DFT results

| formula | space group | system | functional | remark | result | measured |
|---|---|---|---|---|---|---|
| GaInFe₂Mn₄ | Pmmm | same cell size and shape as Mn₄Fe₂AlGa | DFT-PBEsol | - | density of states within about 0.2 eV of the Fermi level 0.814 states/eV per atom; spin polarisation near the Fermi level 2.74 %; largest spin moment on one atom 2.057 μB | - |
| In₂Au₂Sb | P3m1 | at 2 gigapascals | DFT-PBEsol | - | density of states within about 0.2 eV of the Fermi level 0.393 states/eV per atom | - |
| gamma-zirconium monohydride | - | - | DFT (r2SCAN) | - | density of states within about 0.2 eV of the Fermi level 0.436 states/eV per atom | - |
| CoNi4Al5 | P3m1 | at 2 GPa | SOGGA | - | density of states within about 0.2 eV of the Fermi level 0.694 states/eV per atom; spin polarisation near the Fermi level -21.72 %; largest spin moment on one atom 1.079 μB | - |
| rutile-type palladium(II) fluoride | - | TiO2 (rutile) type input geometry | SCAN+rVV10 | - | density of states within about 0.2 eV of the Fermi level 0.791 states/eV per atom | - |
| IrRe₃ | Pm-3m | - | DFT-PBEsol | - | density of states within about 0.2 eV of the Fermi level 0.746 states/eV per atom; mean Fermi velocity 5.542 10⁵ m/s | - |
| Zn₄AuCdCa₂ | Pm | - | DFT (r2SCAN) | - | density of states within about 0.2 eV of the Fermi level 0.484 states/eV per atom | - |
| PdNb₃Ta₂ | Cmmm | - | hybrid DFT (HSE06) | - | density of states within about 0.2 eV of the Fermi level 0.701 states/eV per atom; shear modulus (Hill average) 49.91 GPa; Young's modulus (Hill average) 137.9 GPa; Poisson's ratio (Hill average) 0.382; longitudinal speed of sound in a polycrystal 4.678 km/s; transverse speed of sound in a polycrystal 2.047 km/s | - |
| Au₃Li₄Sb | I4/mmm | - | BEEF-vdW | - | density of states within about 0.2 eV of the Fermi level 0.168 states/eV per atom | - |
| TiTaSe₄ | P-3m1 | - | rev-vdW-DF2 | - | density of states within about 0.2 eV of the Fermi level 0.480 states/eV per atom | - |
| PdPt₄Fe₅ | Pmmm | - | DFT (r2SCAN) | - | density of states within about 0.2 eV of the Fermi level 0.578 states/eV per atom; spin polarisation near the Fermi level -54.61 %; largest spin moment on one atom 3.351 μB | - |
| Al₄Pt₂Mn | R-3m | - | DFT-PBEsol | - | density of states within about 0.2 eV of the Fermi level 0.674 states/eV per atom; spin polarisation near the Fermi level -76.01 %; largest spin moment on one atom 2.075 μB; orbital moment of the most magnetic element 0.062 μB | - |
| AlGaNi₂CoFeNb₂ | Pmm2 | - | DFT-PBEsol | - | density of states within about 0.2 eV of the Fermi level 0.923 states/eV per atom; spin polarisation near the Fermi level 5.80 %; largest spin moment on one atom 1.175 μB | - |
| SrIr4P3 | P4/mmm | - | hybrid DFT (HSE06) | - | density of states within about 0.2 eV of the Fermi level 0.247 states/eV per atom | - |
| Zr₃Hf₃GeSi₂ | P-62m | - | r2SCAN+SOC | - | density of states within about 0.2 eV of the Fermi level 0.502 states/eV per atom | - |
| ZrCoNiZn | F222 | +3% biaxial strain in the (110) plane | WC | - | density of states within about 0.2 eV of the Fermi level 0.619 states/eV per atom; mean Fermi velocity 3.443 10⁵ m/s | - |
| WVTi₃N₅ | R3m | - | DFT (r2SCAN) | - | density of states within about 0.2 eV of the Fermi level 0.492 states/eV per atom | - |
| RhIrMnV | Pmmm | +4.5% biaxial strain parallel to (001) | DFT (r2SCAN) | doubtful | density of states within about 0.2 eV of the Fermi level 0.973 states/eV per atom; mean Fermi velocity 3.410 10⁵ m/s; spin polarisation near the Fermi level -18.65 %; largest spin moment on one atom 3.564 μB; orbital moment of the most magnetic element 0.022 μB; energy relative to the unstrained cell 43.69 meV/atom | - |
| CoBiO3 | Pm-3m | - | AM05 | - | density of states within about 0.2 eV of the Fermi level 0.784 states/eV per atom; spin polarisation near the Fermi level -78.58 %; largest spin moment on one atom 1.310 μB | CoBiO3 (tetragonal, P4mm): ordered moment = 2.93 μB (for Co, 300 K) |
| HfPt2 | I4/mmm | - | DFT (LDA) | - | density of states within about 0.2 eV of the Fermi level 0.565 states/eV per atom; mean Fermi velocity 4.157 10⁵ m/s | - |
| NbMoS4 | R3m | +1.5% shear strain between [11-20] and [1-100] | rVV10 | - | density of states within about 0.2 eV of the Fermi level 0.478 states/eV per atom; energy relative to the unstrained cell 0.834 meV/atom; shear stress 0.940 GPa | - |
| iron mononitride | F-43m | same cell size and shape as ZnN | hybrid DFT (HSE06) | - | density of states within about 0.2 eV of the Fermi level 0.342 states/eV per atom; largest spin moment on one atom 0.103 μB | - |
| RhPtW₆ | P4/mmm | at 4.5 gigapascals | DFT (r2SCAN) | - | density of states within about 0.2 eV of the Fermi level 0.828 states/eV per atom | - |
| Al₂CoNi₂FeMn₂ | P-4m2 | same cell size and shape as Mn₂FeIr₂CoAl₂ | AM05 | - | density of states within about 0.2 eV of the Fermi level 0.539 states/eV per atom; spin polarisation near the Fermi level 66.21 %; largest spin moment on one atom 3.043 μB | - |
| ZrY₃As₄ | Cmmm | - | DFT (r2SCAN) | - | density of states within about 0.2 eV of the Fermi level 0.234 states/eV per atom; shear modulus (Hill average) 63.02 GPa; Young's modulus (Hill average) 154.0 GPa; Poisson's ratio (Hill average) 0.222; longitudinal speed of sound in a polycrystal 5.490 km/s; transverse speed of sound in a polycrystal 3.284 km/s | - |
| AlRh₃Gd₂ | R-3m | at 7.5 gigapascals | hybrid DFT (HSE06) | - | density of states within about 0.2 eV of the Fermi level 0.297 states/eV per atom; spin polarisation near the Fermi level 18.65 %; largest spin moment on one atom 7.112 μB | - |
| ruthenium carbide | Immm | same cell size and shape as RuB | hybrid DFT (HSE06) | - | density of states within about 0.2 eV of the Fermi level 0.596 states/eV per atom; mean Fermi velocity 4.614 10⁵ m/s | - |
| Cu2ZnSi2 | C2/m | -2% biaxial strain in the (001) plane | DFT-PBEsol | - | density of states within about 0.2 eV of the Fermi level 0.256 states/eV per atom; mean in-plane stress, positive in tension -2.094 GPa | - |
| NiPdPtCr | P2/m | - | DFT-PBEsol | not the ground state | density of states within about 0.2 eV of the Fermi level 1.343 states/eV per atom; mean Fermi velocity 2.700 10⁵ m/s; spin polarisation near the Fermi level 36.94 %; largest spin moment on one atom 2.728 μB | - |
| SeTe | C2/m | +1% biaxial strain parallel to (001) | HSE06+D3(BJ) | - | density of states within about 0.2 eV of the Fermi level 0.232 states/eV per atom; mean Fermi velocity 9.257 10⁵ m/s | - |
| AlTi₅ZrSb₂ | Amm2 | - | DFT-PBEsol | - | density of states within about 0.2 eV of the Fermi level 0.474 states/eV per atom | - |
| YbZn | Pm-3m | on the lattice of YbPt | rVV10 | doubtful: the average over energy may be far from the value at the Fermi level itself, and can even change the other way | density of states within about 0.2 eV of the Fermi level 1.506 states/eV per atom | - |